SiO₂ in P6₂22
functional: DFT-PBEsol
formation energy: -2.76 eV/atom
measured: SiO2 (tridymite): formation enthalpy = -217.1 kcal/mol

Pd₂GeBi in Cm
functional: DFT-PBE
shortest distance from Ge to its first shell of neighbours: 2.633 Å
longest distance from Ge to its first shell of neighbours: 2.934 Å

α-Nb₂C in Pnma, +1.6% uniaxial deformation along [010], cell otherwise fixed
functional: vdW-DF-cx
density of states within about 0.4 eV of the Fermi level: 0.487 states/eV per atom
energy relative to the unstrained cell: 4.876 meV/atom
uniaxial stress, positive in tension: 6.535 GPa

Ni₉Al₂Ge in P4/mmm, ε_biax = +1.5% in the (100) plane
functional: DFT-PBEsol
remark: doubtful
density of states within about 0.4 eV of the Fermi level: 0.785 states/eV per atom
spin polarisation near the Fermi level: -21.89 %